Computed values

HfO6PbTi2 in No. 225, under 8 GPa pressure by r2SCAN meta-GGA (remark: doubtful) -> density of states within about 0.2 eV of the Fermi level 0.365 states/eV per atom, largest spin moment on one atom 0.908 μB
NiPt3Te4 in No. 69, under biaxial strain of +2% in the (001) plane by DFT (PBEsol) -> density of states within about 0.2 eV of the Fermi level 0.160 states/eV per atom, energy relative to the unstrained cell 5.763 meV/atom, mean in-plane stress, positive in tension 1.914 GPa
ZrNb3Mo3Al in R3 by DFT (PBEsol) (remark: doubtful: the average over energy may be far from the value at the Fermi level itself, and can even change the other way) -> density of states within about 0.2 eV of the Fermi level 0.668 states/eV per atom
NiTa5 in No. 65 by DFT (PBEsol) -> density of states within about 0.2 eV of the Fermi level 0.924 states/eV per atom, energy relative to the P4/mmm structure 17.80 meV/atom
NiFe in Pm-3m by DFT (PBEsol) -> density of states within about 0.2 eV of the Fermi level 1.592 states/eV per atom, mean Fermi velocity 2.608 10⁵ m/s, spin polarisation near the Fermi level -78.36 %, largest spin moment on one atom 2.736 μB; vs experimental value: Fe0.5Ni0.5 (alloy, Fm-3m): ordered moment 2.6 μB (for Fe, neutron diffraction and magnetometry)
ordered Ta0.75Nb0.25Ru in No. 139, -0.8% axial strain in the [110] direction by vdW-DF3-opt2 -> density of states within about 0.2 eV of the Fermi level 0.828 states/eV per atom
Mn3Fe2Pt in P3m1 by WC (remark: not the ground state) -> density of states within about 0.2 eV of the Fermi level 1.493 states/eV per atom, spin polarisation near the Fermi level -9.24 %, largest spin moment on one atom 3.238 μB
MgZrCo2 in Fm-3m, +4.5% biaxial strain in the (110) plane, other dimensions held by OFR2 -> density of states within about 0.2 eV of the Fermi level 0.433 states/eV per atom, mean Fermi velocity 2.878 10⁵ m/s
iridium trioxide in No. 167, (11-20) plane strained biaxially by +2%, remaining dimensions unchanged by DFT-LDA -> density of states within about 0.2 eV of the Fermi level 0.529 states/eV per atom
VW8 in I4/mmm by r2SCAN meta-GGA -> density of states within about 0.2 eV of the Fermi level 0.369 states/eV per atom
MnOsTa2 in No. 123 by DFT (PBEsol) -> density of states within about 0.2 eV of the Fermi level 0.759 states/eV per atom, mean Fermi velocity 3.186 10⁵ m/s, spin polarisation near the Fermi level 43.23 %, largest spin moment on one atom 0.323 μB
SnCdSe2 in P4/mmm by r2SCAN meta-GGA -> density of states within about 0.2 eV of the Fermi level 0.171 states/eV per atom, mean Fermi velocity 7.400 10⁵ m/s